Simulation summary

LiAuS2(100) surface (C2/m, No. 12), 13.4 Å thick film; SCAN; VBM depth below vacuum: 6.2 eV
iron(III) oxide (Fe2O3) (R-3c, No. 167); DFT (LDA) (remark: doubtful: the run may have ended in a false, metastable or unconverged electronic or spin state); electronic DOS in a window of about ±0.4 eV centered on the Fermi energy: 0.902 states/eV per atom; DOS spin polarization near EF: -74.24 %; highest spin magnetic moment among all atomic sites: 0.938 Bohr magnetons [expt.: ordered moment 5 μB (α, corundum, for Fe)]
Ruddlesden-Popper Ba2SnO4 (I4/mmm), V substituting for Sn, 1 in 5; SOGGA (remark: doubtful); theoretical max. energy gap near EF: 2.110 eV
Na5Cl4Br (C2/m), (010) surface, 8.0 Å film; DFT-HSE06; surface formation energy: 0.3 J/m2
ordered Hf0.5Zr0.5S1.5Te0.5 (P2/m, No. 10), neutral Hf vacancy (VHf) (12-fold site), cell size N_atoms = 24; SOGGA; theoretical gap between the highest occupied and lowest unoccupied levels: 0.000 eV
lead(IV) sulfide (PbS2) (Pnnm, No. 58), (100)-oriented surface, 10.8 Å thick film; WC; VBM depth below vacuum: 4.5 eV
Hf3Co2Si2Ge (Cmc2_1, No. 36); DFT-r2SCAN; atomic volume: 15 A^3/atom
As3Se2SCl3 (R3); r2SCAN+D3(BJ); ΔEf: -0.4 eV per atom
La3TiBi5 (P63/mcm); DFT-HSE06 (remark: doubtful); electronic DOS in a window of about ±0.4 eV centered on the Fermi energy: 0.249 states/eV per atom
ordered Cd0.25Zn0.75Se0.75Te0.25(11-20) surface (P3m1, No. 156), 6.2 Å thick film; DFT-r2SCAN; VBM depth below vacuum: 5.9 eV
Cd5Hg3S4Se4 (R3m), neutral Se interstitial, 48-atom cell; DFT-HSE06; theoretical max. energy gap near EF: 1.008 eV; theoretical gap between the highest occupied and lowest unoccupied levels: 1.008 eV
K2VBr6(110) surface (C2/m, No. 12), 11.7 Å thick film; r2SCAN+D3(BJ)-ATM; net magnetic moment μ: 0.1 μB/atom
Nb2Cu (P4/nmm, No. 129); PET-OMat-S (machine-learned potential); ΔEf: 0.1 eV per atom
Ti2IrCo2PtAl2 (P-4m2, No. 115); DFT-r2SCAN; a: 4.263 Å; unit-cell edge length c: 6.035 Å
ordered Mg0.875Zn0.125 (P-6m2, No. 187), neutral antisite Zn on the Mg sublattice (ZnMg) (site 1 of 3), Zn-rich limit, 48-atom supercell; rVV10 (remark: doubtful: it includes the strain energy of another functional's geometry); formation energy E_f: -0.1 eV
V2Ir3Pt3 (P-6m2), Fe substituting for V (site 2 of 2), 1 in 6; DFT-r2SCAN; DOS spin polarization near EF: 17.59 %; total spin magnetic moment of the cell: 6.169 Bohr magnetons; highest spin magnetic moment among all atomic sites: 3.430 Bohr magnetons
V2MoFe (Fm-3m), (110) surface, 8.3 Å film; mTASK; work function: 4.2 eV
hafnium nitride (HfN) (P6_3/mmc, No. 194); r2SCAN+SOC; electronic DOS in a window of about ±0.4 eV centered on the Fermi energy: 0.134 states/eV per atom
PbPoMnO6 (P312, No. 149), neutral O vacancy (VO), 27-atom cell, chemical potentials of the pure elements; DFT-r2SCAN; formation energy E_f: 1.3 eV
La5Ag2In (I4/mcm, No. 140); DFT-HSE06; electronic DOS in a window of about ±0.4 eV centered on the Fermi energy: 0.997 states/eV per atom
Sr2MnFeO6 (P4/mmm, No. 123), neutral Sr vacancy (VSr), cell size N_atoms = 40; DFT-r2SCAN; electronic DOS in a window of about ±0.4 eV centered on the Fermi energy: 0.260 states/eV per atom; DOS spin polarization near EF: 14.36 %; total spin magnetic moment of the cell: 26.62 Bohr magnetons; highest spin magnetic moment among all atomic sites: 2.979 Bohr magnetons
HfTiNbN3(11-20) surface (P3m1, No. 156), 6.2 Å thick film; DFT-PBEsol; electronic DOS in a window of about ±0.2 eV centered on the Fermi energy: 0.535 states/eV per atom
InFeTa2O8 (Cm, No. 8); DFT-r2SCAN; strong-absorption onset (α = 10 μm⁻¹): 2.805 eV; 193 nm refractive index: 2.169
Mg2CdTeO6 (R3), neutral Te vacancy, 40-atom cell; CAM-B3LYP (remark: doubtful); theoretical max. energy gap near EF: 5.411 eV
Ta12Ir3Rh (Fm-3); DFT-PBEsol; electronic DOS in a window of about ±0.4 eV centered on the Fermi energy: 0.587 states/eV per atom; mixing energy relative to Ta3Ir and Ta3Rh in the Pm-3n structure: 0.104 meV atom⁻¹
BaMg2AuSi (I4mm, No. 107); DFT-HSE06 (remark: doubtful: it includes the strain energy of another functional's geometry); ΔEf: -0.5 eV per atom
Sc4Ru3Ga (R-3m, No. 166), neutral Ru vacancy (VRu) (8-fold site), cell size N_atoms = 32; rev-vdW-DF2; electronic DOS in a window of about ±0.4 eV centered on the Fermi energy: 0.530 states/eV per atom
Sc2AgGa2 (C2/m), (010) surface, 6.3 Å film; DFT-r2SCAN; electronic DOS in a window of about ±0.2 eV centered on the Fermi energy: 0.910 states/eV per atom
CaLa3Se4 (Cmmm, No. 65), I-on-Se substitution (ISe) (next to 2 Ca and 4 La), 1 in every 16 substituted; DFT-PBEsol; substitution energy: 1.7 eV
ordered Ba0.5Ca0.5RuO4 (R-3, No. 148); r2SCAN+D3(BJ)-ATM; highest spin magnetic moment among all atomic sites: 0.920 Bohr magnetons
Sr2MnO3F(100) surface (P4/nmm, No. 129), 9.5 Å thick film; optB88-vdW (remark: not the ground state); work function: 2.5 eV
TiPdGe(11-20) surface (P-6m2, No. 187), 8.5 Å thick film; DFT (LDA); work function: 4.7 eV